compound; theory; remark; result
isolated Sb atom on defective free-standing ML 1T-HfS2 (one V_S, upper S sublayer); r²SCAN+rVV10; "this method missed its lab check; may not be converged"; "binding energy (at its deepest site, against the free atom, positive if bound) 3.34 eV; energy relative to the free atom (at the transition state for passing through) 1.40 eV; energy relative to bulk Sb (at its deepest site) -0.55 eV; energy relative to bulk Sb (at the transition state for passing through) 4.19 eV; energy relative to an adatom on the pristine sheet (at its deepest site) -2.87 eV; energy relative to an adatom on the pristine sheet (at the transition state for passing through) 1.87 eV"
single Ta atom on free-standing monolayer 1H-MoSe2 with one Se of the top layer substituted by O; HSE06+rVV10 on r²SCAN+rVV10 geometries; "the same calculation in r2SCAN+rVV10 missed its lab check; the atom pulls one of the sheet's from its place; a lower state that displaces an atom of the sheet isn't counted"; "binding energy (at its deepest site, against the free atom, positive if bound) 5.17 eV; energy relative to an adatom on the pristine sheet (at its deepest site) -2.78 eV"